First-principles data

With r²SCAN, we obtain for Sn diffusion by exchange with a vacancy in Nb4N3 [I4/mmm] (on Nb's site, paired with a vacancy of Nb) (remark: not checked against measurements; the host rearranges differently round the pair and the lone vacancy) an E_b(solute–vacancy), with E_b > 0 for attraction of 0.55 eV.

Calculations on a wurtzite Zn0.67Mg0.33O(0001) film sandwiched between C-terminated TaC(111) electrodes under short-circuit conditions (8 cation planes thick, ordered alloy with zigzag chains of the rarer cation, rock-salt TaC strained to fit the film, abrupt single-domain model, planes counted from the interface that the polarization points away from) with r2SCAN+rVV10 (remark: not checked against measurements) yield an average cation Bader charge in cation layer 7 of 1.41 e and an average cation Bader charge in cation layer 8 of 1.36 e.

With rev-vdW-DF2, we obtain for the band of the antisymmetric Si-Cl stretch of Cl bonded to Si (one mode per cell) at the reacting site after the step SiCl4 → SiCl3* + Cl* on bare monoclinic HfO2(-111) (1.3 nm² cell) (remark: such values missed their lab check in r2SCAN+rVV10; the product may have lower forms) an ω_harm of 599 1/cm.

Calculations on a complex of a Sn-on-Si substitution and a Ge-on-Si substitution (SnSi–GeSi) in α-quartz SiO2 (charge -1, spin 1/2, about C1 symmetry, nucleus: O with 1 Si at 1.59 Å and 1 Sn at 2.02 Å, 2.02 Å from the atom with the most spin) with PBEsol on HSE06 geometries (remark: a lower, rearranged state exists) yield an a_iso(¹⁷O) of -110 MHz, an A_dip(¹⁷O) (A∥ = A_iso + 2A_dip) of -24.0 MHz and a Voronoi spin population of the atom of 0.158 electrons.